DFT results

According to DFT (r2SCAN), Rh incorporated on the Si sublattice (Rh_Si) in Heusler Co2FeSi (substituted fraction x = 1/8) has a substitution energy of 1.98 eV.

According to hybrid DFT (HSE06), Sr3InO [Pm-3m, no. 221] (remark: doubtful: the average over energy may be far from the value at the Fermi level itself, and can even change the other way) has a density of states within about 0.4 eV of the Fermi energy of 0.572 states/eV per atom.